Computed values

monoclinic ZrO2, lanthanum-chlorine pair (La_Zr–Cl_O), charge +1, spin 1/2, on the O site with 3 Zr at a mean 2.09 Å, about C1 symmetry, nucleus: La with 6 O at 2.25 to 2.46 Å and 1 Cl at 2.84 Å, part of the defect, 3.75 Å from the atom with the most spin by DD-PBE0 on HSE06 geometries (remark: this charge is never the stable one; the isotropic part lacks core polarization) -> isotropic ¹³⁹La hyperfine coupling a -0.77 MHz, axial ¹³⁹La hyperfine coupling b (A∥ = a + 2b) -0.29 MHz
hexagonal La2O3, vacancy-silicon pair (V_La–Si_La), charge -1, spin 1/2, about C1 symmetry, nucleus: La with 7 O at 2.35 to 2.67 Å, 2.49 Å from the atom with the most spin, mean of 2 alike by HSE06 (remark: this charge is never the stable one; the isotropic part lacks core polarization) -> isotropic ¹³⁹La hyperfine coupling a -29.8 MHz, axial ¹³⁹La hyperfine coupling b (A∥ = a + 2b) 1.84 MHz
monoclinic HfO2 in P21/c, C on O's site next to La on Hf's site, charge +2, spin 1/2, on the O site with 3 Hf at a mean 2.08 Å, about C1 symmetry, nucleus: La with 7 O at 2.23 to 2.90 Å, part of the defect, 3.22 Å from the atom with the most spin by r2SCAN on HSE06 geometries (remark: the isotropic part lacks core polarization) -> isotropic ¹³⁹La hyperfine coupling a 12.4 MHz, axial ¹³⁹La hyperfine coupling b (A∥ = a + 2b) 4.58 MHz
ZrSiO4 in I41/amd, La on Zr's site, charge 0, spin 1/2, about C1 symmetry, nucleus: La with 8 O at 2.32 to 2.48 Å, part of the defect, 4.87 Å from the atom with the most spin by r2SCAN on HSE06 geometries (remark: the defect's images may have set the spin's place; the isotropic part lacks core polarization) -> isotropic ¹³⁹La hyperfine coupling a 16.5 MHz, axial ¹³⁹La hyperfine coupling b (A∥ = a + 2b) 11.7 MHz
HfSiO4 in I41/amd, lanthanum-lanthanum pair (La_Hf–La_Hf), charge 0, spin 1, about C1 symmetry, nucleus: La with 8 O at 2.26 to 2.48 Å, part of the defect, 4.83 Å from the atom with the most spin by HSE06 (remark: the defect's images may have set the spin's place; the isotropic part lacks core polarization) -> isotropic ¹³⁹La hyperfine coupling a -2.21 MHz, axial ¹³⁹La hyperfine coupling b (A∥ = a + 2b) 19.7 MHz
HfZrO4 in Pc, La on Hf's site next to La on Zr's site, polar orthorhombic phase, Hf and Zr in alternate (001) planes, charge -1, spin 1/2, about C1 symmetry, nucleus: La with 8 O at 2.22 to 3.00 Å, part of the defect, 6.36 Å from the atom with the most spin by r2SCAN on HSE06 geometries (remark: this charge is never the stable one; the defect's images may have set the spin's place; the isotropic part lacks core polarization) -> isotropic ¹³⁹La hyperfine coupling a -0.56 MHz, axial ¹³⁹La hyperfine coupling b (A∥ = a + 2b) 0.18 MHz